Simulation summary

At the r2SCAN+rVV10 level, Gd2CI2 (space group P-3m1, no. 164) shows a ⟨V_Bader⟩(Gd) of 17.4 Å³, a ⟨V_Bader⟩(C) of 21.5 Å³ and a ⟨V_Bader⟩(I) of 41.1 Å³.

At the r2SCAN+U level, Cu2ZnTeO6 (space group C2/c, no. 15) shows a ⟨V_Bader⟩(Cu) of 11.4 Å³, a ⟨V_Bader⟩(Zn) of 11.7 Å³, a ⟨V_Bader⟩(Te) of 8.8 Å³ and a ⟨V_Bader⟩(O) of 13.7 Å³.

At the DFT (r2SCAN) level, Hf2Ni9As (space group P4/mmm, no. 123) shows a ⟨V_Bader⟩(Hf) of 11.8 Å³, a ⟨V_Bader⟩(Ni) of 11.9 Å³ and a ⟨V_Bader⟩(As) of 14.4 Å³.

At the DFT (r2SCAN) level, CsCo2Se2 (space group I4/mmm, no. 139) shows a ⟨V_Bader⟩(Cs) of 33.3 Å³, a ⟨V_Bader⟩(Co) of 13.1 Å³ and a ⟨V_Bader⟩(Se) of 28.6 Å³.

At the DFT (r2SCAN) level, Ti2Co3 (space group I4/mmm, no. 139) shows a ⟨V_Bader⟩(Ti) of 9.7 Å³ and a ⟨V_Bader⟩(Co) of 15.0 Å³.

At the DFT (r2SCAN) level, TaNb6Ir (space group Pm-3, no. 200) shows a ⟨V_Bader⟩(Ta) of 20.2 Å³, a ⟨V_Bader⟩(Nb) of 16.2 Å³ and a ⟨V_Bader⟩(Ir) of 24.4 Å³.

At the DFT (r2SCAN) level, Sc2Al (space group P6_3/mmc, no. 194) shows a ⟨V_Bader⟩(Sc) of 14.1 Å³ and a ⟨V_Bader⟩(Al) of 35.7 Å³.

At the r2SCAN+U level, Li2CrP2O7 (space group P21) shows a ⟨V_Bader⟩(Li) of 3.3 Å³, a ⟨V_Bader⟩(Cr) of 11.8 Å³, a ⟨V_Bader⟩(P) of 2.8 Å³ and a ⟨V_Bader⟩(O) of 17.1 Å³.

According to DFT (r2SCAN), K3Fe2H9 (space group P6_3/mmc, no. 194) has a ⟨V_Bader⟩(K) of 21.5 Å³, a ⟨V_Bader⟩(Fe) of 11.3 Å³ and a ⟨V_Bader⟩(H) of 10.9 Å³.

According to DFT (r2SCAN), YTaNi2Sn2 (space group Pmn2_1, no. 31) has a ⟨V_Bader⟩(Y) of 15.3 Å³, a ⟨V_Bader⟩(Ta) of 16.8 Å³, a ⟨V_Bader⟩(Ni) of 17.2 Å³ and a ⟨V_Bader⟩(Sn) of 24.9 Å³.

At the DFT (r2SCAN) level, Cs4SrMg3F12 (space group R-3m) shows a ⟨V_Bader⟩(Cs) of 33.2 Å³, a ⟨V_Bader⟩(Sr) of 16.5 Å³, a ⟨V_Bader⟩(Mg) of 4.5 Å³ and a ⟨V_Bader⟩(F) of 15.7 Å³.

According to DFT (r2SCAN), Hf2NiAg3 (space group P4mm, no. 99) has a ⟨V_Bader⟩(Hf) of 14.4 Å³, a ⟨V_Bader⟩(Ni) of 16.2 Å³ and a ⟨V_Bader⟩(Ag) of 19.5 Å³.

At the r2SCAN+rVV10 level, TlSbTe2 (space group R-3m, no. 166) shows a ⟨V_Bader⟩(Tl) of 31.2 Å³, a ⟨V_Bader⟩(Sb) of 25.7 Å³ and a ⟨V_Bader⟩(Te) of 38.1 Å³.

According to DFT (r2SCAN), TaSn2 (space group Fddd) has a ⟨V_Bader⟩(Ta) of 17.4 Å³ and a ⟨V_Bader⟩(Sn) of 24.8 Å³.

At the DFT (r2SCAN) level, Na4CrTi3S8 (space group R3m) shows a ⟨V_Bader⟩(Na) of 8.8 Å³, a ⟨V_Bader⟩(Cr) of 9.9 Å³, a ⟨V_Bader⟩(Ti) of 9.7 Å³ and a ⟨V_Bader⟩(S) of 27.2 Å³.

At the DFT (r2SCAN) level, Rh2SbTe3 (space group Pm, no. 6) shows a ⟨V_Bader⟩(Rh) of 18.6 Å³, a ⟨V_Bader⟩(Sb) of 24.3 Å³ and a ⟨V_Bader⟩(Te) of 26.8 Å³.

According to DFT (r2SCAN), YAg8In3 (space group P3m1, no. 156) has a ⟨V_Bader⟩(Y) of 16.6 Å³, a ⟨V_Bader⟩(Ag) of 19.3 Å³ and a ⟨V_Bader⟩(In) of 23.2 Å³.

According to DFT (r2SCAN), ScPd7Au4 (space group P-1, no. 2) has a ⟨V_Bader⟩(Sc) of 9.8 Å³, a ⟨V_Bader⟩(Pd) of 16.0 Å³ and a ⟨V_Bader⟩(Au) of 17.6 Å³.

According to r2SCAN+rVV10, C8H18Cl2N6O4Pt (space group P-1, no. 2) has a ⟨V_Bader⟩(Pt) of 20.7 Å³, a ⟨V_Bader⟩(C) of 6.8 Å³, a ⟨V_Bader⟩(O) of 17.6 Å³, a ⟨V_Bader⟩(N) of 12.8 Å³, a ⟨V_Bader⟩(H) of 4.3 Å³ and a ⟨V_Bader⟩(Cl) of 28.9 Å³.

According to r2SCAN+rVV10, RbAg2AsCl8 (space group P-1, no. 2) has a ⟨V_Bader⟩(Rb) of 27.3 Å³, a ⟨V_Bader⟩(Ag) of 20.2 Å³, a ⟨V_Bader⟩(As) of 12.4 Å³ and a ⟨V_Bader⟩(Cl) of 27.9 Å³.

According to r2SCAN+rVV10, C13H15IO4 (space group P1, no. 1) has a ⟨V_Bader⟩(C) of 8.9 Å³, a ⟨V_Bader⟩(H) of 6.1 Å³, a ⟨V_Bader⟩(O) of 13.6 Å³ and a ⟨V_Bader⟩(I) of 45.7 Å³.

According to DFT (r2SCAN), K2BaPa2O7 (space group I4/mmm) has a ⟨V_Bader⟩(K) of 21.6 Å³, a ⟨V_Bader⟩(Ba) of 23.5 Å³, a ⟨V_Bader⟩(Pa) of 15.7 Å³ and a ⟨V_Bader⟩(O) of 16.9 Å³.

At the r2SCAN+U+rVV10 level, Pb2CuO2Cl2 (space group I4/mmm) shows a ⟨V_Bader⟩(Pb) of 20.3 Å³, a ⟨V_Bader⟩(Cu) of 9.5 Å³, a ⟨V_Bader⟩(O) of 11.7 Å³ and a ⟨V_Bader⟩(Cl) of 26.0 Å³.

At the r2SCAN+rVV10 level, TlAgBaCl6 (space group P312, no. 149) shows a ⟨V_Bader⟩(Tl) of 17.6 Å³, a ⟨V_Bader⟩(Ag) of 19.1 Å³, a ⟨V_Bader⟩(Ba) of 28.3 Å³ and a ⟨V_Bader⟩(Cl) of 32.8 Å³.

At the DFT (r2SCAN) level, Na2CePaS4 (space group P2/m) shows a ⟨V_Bader⟩(Na) of 9.5 Å³, a ⟨V_Bader⟩(Ce) of 20.6 Å³, a ⟨V_Bader⟩(Pa) of 21.6 Å³ and a ⟨V_Bader⟩(S) of 33.0 Å³.

At the DFT (r2SCAN) level, CoRuGa2 (space group P4/mmm, no. 123) shows a ⟨V_Bader⟩(Co) of 12.2 Å³, a ⟨V_Bader⟩(Ru) of 15.9 Å³ and a ⟨V_Bader⟩(Ga) of 11.2 Å³.

According to DFT (r2SCAN), La2ScAu4Al3 (space group P-4m2, no. 115) has a ⟨V_Bader⟩(La) of 23.1 Å³, a ⟨V_Bader⟩(Sc) of 11.9 Å³, a ⟨V_Bader⟩(Au) of 32.1 Å³ and a ⟨V_Bader⟩(Al) of 10.2 Å³.

At the DFT (r2SCAN) level, SrCa10Ag3 (space group Fm-3m, no. 225) shows a ⟨V_Bader⟩(Sr) of 31.8 Å³, a ⟨V_Bader⟩(Ca) of 28.7 Å³ and a ⟨V_Bader⟩(Ag) of 69.3 Å³.

At the DFT (r2SCAN) level, IrPdPt (space group C2/m, no. 12) shows a ⟨V_Bader⟩(Ir) of 15.1 Å³, a ⟨V_Bader⟩(Pd) of 13.6 Å³ and a ⟨V_Bader⟩(Pt) of 15.5 Å³.

At the r2SCAN+U level, YBiNi2O6 (space group R3, no. 146) shows a ⟨V_Bader⟩(Y) of 12.5 Å³, a ⟨V_Bader⟩(Bi) of 13.2 Å³, a ⟨V_Bader⟩(Ni) of 9.0 Å³ and a ⟨V_Bader⟩(O) of 12.7 Å³.

According to r2SCAN+rVV10, Ba3YMnS6 (space group R-3c, no. 167) has a ⟨V_Bader⟩(Ba) of 25.9 Å³, a ⟨V_Bader⟩(Y) of 15.1 Å³, a ⟨V_Bader⟩(Mn) of 10.4 Å³ and a ⟨V_Bader⟩(S) of 29.5 Å³.

According to r2SCAN+rVV10, MnPdTe4 (space group C2/m, no. 12) has a ⟨V_Bader⟩(Mn) of 12.6 Å³, a ⟨V_Bader⟩(Pd) of 18.1 Å³ and a ⟨V_Bader⟩(Te) of 30.4 Å³.